HSE gives Ca3 N6 W2 (I4/mmm, tetragonal) (+2% biaxial (001) strain at constant perpendicular cell length) a near-Fermi-level density of states (DOS, window half-width ≈ 0.4 eV) of 0.050 states/eV per atom. optB88-vdW gives Au1 Cu1 Mg3 Y2 (P1, triclinic) a near-Fermi-level density of states (DOS, window half-width ≈ 0.4 eV) of 0.614 states/eV per atom. r²SCAN+D3(BJ)-ATM gives Nb1 Te2 (P-6m2, hexagonal) ([1-100] axis strained uniaxially by -1%) a near-Fermi-level density of states (DOS, window half-width ≈ 0.4 eV) of 0.745 states/eV per atom. optB88-vdW gives 4Hc-TaSe2 (P63mc) a near-Fermi-level density of states (DOS, window half-width ≈ 0.4 eV) of 0.688 states/eV per atom. HSE predicts that Co2 Gd1 Ge2 (I4/mmm, tetragonal) has a near-Fermi-level density of states (DOS, window half-width ≈ 0.4 eV) of 0.253 states/eV per atom and a maximum local spin moment of 7.162 μB. r²SCAN predicts that Fe1 Mn1 Ni1 Pt1 (Pmmm, orthorhombic) (+1.5% (001) biaxial strain) has a near-Fermi-level density of states (DOS, window half-width ≈ 0.4 eV) of 0.627 states/eV per atom and a maximum local spin moment of 3.690 μB. MS0 gives In2C3P6 (Cmmm) a near-Fermi-level density of states (DOS, window half-width ≈ 0.4 eV) of 0.321 states/eV per atom. r²SCAN gives InCr4NiSe8 (F-43m) (+1.5% uniaxial strain along [001]) (remark: doubtful: the run may have ended in a false, metastable or unconverged electronic or spin state) a near-Fermi-level density of states (DOS, window half-width ≈ 0.4 eV) of 0.277 states/eV per atom and an E_strained − E_unstrained of -1.190 meV per atom.